Simulation summary

Task: estimate the r2SCAN meta-GGA result for Ga₂In₆PNAs₆ (space group No. 1).
Answer: mixing enthalpy with respect to Cm In₃GaNAs₃ and Cm In₃GaPAs₃ 6.642 meV per atom